Simulation summary

| Compound | System | Theory | Remark | Effective correlation energy U [eV] |
|---|---|---|---|---|
| N_O defect in amorphous InGaZnO$_4$ with a low mass density of 4.75 g cm⁻³ | site-averaged | r²SCAN | a learned potential made the glass; not checked against measurements, and a related check on crystals missed; a single hole may be bound too weakly | 0.66 |